Computed values

r2SCAN+rVV10 run on glassy ZrSiO4, one H2O molecule (remark: not checked against measurements; a learned potential made the glass; for the intact gas, which may also react with the glass) finished: solution energy at the most stable site (relative to the free gas, negative if bound, median of 5 cells) = -1.29 eV, zero-point-corrected solution energy at the lowest-energy site (gas-phase reference, negative when bound, median over 5 cells) = -1.16 eV
r2SCAN+rVV10 run on glassy MgAl2O4, one Ne atom (remark: not checked against measurements; a learned potential made the glass) finished: solution energy at the most stable site (relative to the free gas, negative if bound, median of 5 cells) = 0.27 eV, zero-point-corrected solution energy at the lowest-energy site (gas-phase reference, negative when bound, median over 5 cells) = 0.30 eV
rev-vdW-DF2 on r2SCAN+rVV10 geometries run on organosilicate glass (SiCOH) with CH3/Si = 1 (Si22C22O33H66 model), one Cl2 molecule (remark: not checked against measurements; the glass is a bond-switching model; for the intact gas, which may also react with the glass) finished: solution energy at the most stable site (relative to the free gas, negative if bound, median of 5 cells) = -0.32 eV
rev-vdW-DF2 on r2SCAN+rVV10 geometries run on non-crystalline SiOₓ of composition x = 1.5 (Si44O66 cell), one Ar atom (remark: not checked against measurements; the glass is a bond-switching model) finished: solution energy at the most stable site (relative to the free gas, negative if bound, median of 5 cells) = -0.20 eV
rev-vdW-DF2 on r2SCAN+rVV10 geometries run on glassy GeSe2, one H2O molecule (remark: not checked against measurements; a learned potential made the glass) finished: solution energy at the most stable site (relative to the free gas, negative if bound, median of 5 cells) = -0.50 eV
PBE0-D3(BJ) on r2SCAN+rVV10 geometries run on glassy SnO2, one H2O molecule (remark: not checked against measurements; a learned potential made the glass; for the intact gas, which may also react with the glass) finished: solution energy at the most stable site (relative to the free gas, negative if bound, median of 5 cells) = -0.79 eV
r2SCAN on r2SCAN+rVV10 geometries run on a-Si:H (10% H, H12Si108 cell), one Xe atom (remark: not checked against measurements; a learned potential made the glass) finished: solution energy at the most stable site (relative to the free gas, negative if bound, median of 5 cells) = 0.80 eV
r2SCAN on r2SCAN+rVV10 geometries run on glassy GeS2, one HCl molecule (remark: not checked against measurements; a learned potential made the glass; for the intact gas, which may also react with the glass) finished: solution energy at the most stable site (relative to the free gas, negative if bound, median of 5 cells) = -0.20 eV